Computed values

Within r²SCAN, L21 Ni2HfSn is found to have an atomization energy per atom of 5.21 eV atom⁻¹.
cubic SrTiO3 (Pm-3m) was studied in r²SCAN, where its atomization energy per atom equals 6.45 eV atom⁻¹.
Within r²SCAN, cubic Laves phase YRh2 is found to have an atomization energy per atom of 5.77 eV atom⁻¹.
Within r2SCAN+rVV10, ScAg2 (I4/mmm) is found to have an atomization energy per atom of 3.81 eV atom⁻¹.
bunsenite (NiO) (r2SCAN+U relaxed structure) was studied in RPA, where its atomization energy per atom equals 4.48 eV atom⁻¹. In the lab, it shows a cohesive energy of 219 kcal/mol, or 4.75 eV per atom.
Within r²SCAN, defect chalcopyrite ZnGa2Se4 (I-4) is found to have an atomization energy per atom of 3.23 eV atom⁻¹.
Within r²SCAN, NaH3Se2O6 (#14) is found to have an atomization energy per atom of 3.58 eV atom⁻¹.
cotunnite-type ThS2 was studied in r²SCAN, where its atomization energy per atom equals 6.23 eV atom⁻¹. In the lab, it shows a cohesive energy of 6.15 eV per atom (heats of formation).
Within r²SCAN, O'3-NaNiO2 (C2/m) is found to have an atomization energy per atom of 4.25 eV atom⁻¹.
CsGdCdSe3 (#63) was studied in r²SCAN, where its atomization energy per atom equals 3.82 eV atom⁻¹.
Within r2SCAN+rVV10, BaHgS2 (#26) is found to have an atomization energy per atom of 3.68 eV atom⁻¹.
Within r²SCAN, D022 NbAl3 (I4/mmm) is found to have an atomization energy per atom of 4.78 eV atom⁻¹.
Within r²SCAN, scheelite-type BaMoO4 (#88) is found to have an atomization energy per atom of 5.93 eV atom⁻¹.
quartz-type GeO2 was studied in r2SCAN+rVV10, where its atomization energy per atom equals 5.05 eV atom⁻¹. When it is measured, the cohesive energy is 4.9094 eV per atom (hexagonal, 0 K).
ScRh3 (#221) was studied in r2SCAN+rVV10, where its atomization energy per atom equals 6.06 eV atom⁻¹.
Within r²SCAN, orthorhombic I (#64) is found to have an atomization energy per atom of 1.25 eV atom⁻¹. Experimentally, it has a cohesive energy of 1.1065 eV per atom (enthalpy of atomization at 298 K, vapor pressure).
Within r2SCAN+rVV10, demicheleite-(Br) (BiSBr) (Pnma) is found to have an atomization energy per atom of 3.02 eV atom⁻¹.
Within r2SCAN+rVV10, CsCl-type LuPd (Pm-3m) is found to have an atomization energy per atom of 5.46 eV atom⁻¹.
CdCl2-type NiCl2 (R-3m) (on the r2SCAN+U+rVV10 structure) was studied in RPA, where its atomization energy per atom equals 3.17 eV atom⁻¹. Experimentally, it has a cohesive energy of 3.33 eV per atom.
Within r2SCAN+rVV10, NbIr (#123) is found to have an atomization energy per atom of 7.77 eV atom⁻¹.
Within r2SCAN+rVV10, YVO4 (#141) is found to have an atomization energy per atom of 6.78 eV atom⁻¹.
Cu2ZnSnSe4 (#121) was studied in r²SCAN, where its atomization energy per atom equals 3.30 eV atom⁻¹.
SnF4 (I4/mmm) (on the r2SCAN+rVV10 structure) was studied in diffusion Monte Carlo, where its atomization energy per atom equals 4.08 eV atom⁻¹. As measured, it has a cohesive energy of 3.69 eV per atom (heats of formation).
Within r2SCAN+rVV10, monoclinic LiBO2 is found to have an atomization energy per atom of 5.98 eV atom⁻¹.
Within diffusion Monte Carlo, fluorite-type BaF2 (r2SCAN-optimized structure) is found to have an atomization energy per atom of 5.37 eV atom⁻¹. As measured, BaF2 (Fm-3m) has a cohesive energy of 5.297 eV per atom.
In6S7 (#11) was studied in r2SCAN+rVV10, where its atomization energy per atom equals 3.60 eV atom⁻¹.
Within r²SCAN, Co2VGa (Fm-3m) is found to have an atomization energy per atom of 4.56 eV atom⁻¹.
Mg48Si34O85(OH)62 (Pm) was studied in r2SCAN+rVV10, where its atomization energy per atom equals 5.29 eV atom⁻¹.
ScF3 (#221) was studied in r²SCAN, where its atomization energy per atom equals 5.90 eV atom⁻¹. When ScF3 (Pm-3m) is measured, the cohesive energy is 5.86 eV per atom (heats of formation).
LuCd4O(BO3)3 (Cm) was studied in r²SCAN, where its atomization energy per atom equals 5.30 eV atom⁻¹.
Mn3Ta2O8 (#88) was studied in r²SCAN, where its atomization energy per atom equals 6.28 eV atom⁻¹.
monoclinic ZnWO4 was studied in r²SCAN, where its atomization energy per atom equals 5.61 eV atom⁻¹.